[DFT (r2SCAN)] AgCdGaTe3 [Cc]: volume = 32.2 Å³/atom